transition-state theory on RPBE with PBEsol's prefactor gives the Ru monomer at an A step (square microfacet) on Ru(0001), with Mg at every third edge site (remark: the same calculation in r2SCAN+rVV10 missed its lab check on barriers; the adatom is metastable, as it's lower once it enters or rearranges the surface; the added element's arrangement is assumed) a Γ_hop per path on the terrace at 25 °C of 0.015 s⁻¹, a Γ_hop per path on the terrace at 100 °C of 11 s⁻¹, a Γ_hop per path on the terrace at 250 °C of 22000 s⁻¹ and a Γ_hop per path on the terrace at 400 °C of 1.4e+06 s⁻¹.